| crystal | system | theory | remark | core-level Mo 3d5/2 binding energy (from the Fermi level, calibrated to one measured line) [eV] | core-level Mo 3d5/2 binding-energy shift (relative to the substrate's own line) [eV] |
|---|---|---|---|---|---|
| pristine molybdenum (110) substrate | surface Mo atom (bonded to 10 Mo, and to Cl of the adsorbate; level with the adsorbate-free surface's top heavy atom; one of 4 alike) beside reacted HfCp2Cl2 (split into C10H9ClHf (on Mo), H (on Mo) and Cl (on Mo)), coverage 0.89 per nm² | PBEsol ΔSCF on r2SCAN+rVV10 geometries | its lab check passed, but had no case like this; other products may be lower | 227.70 | -0.20 |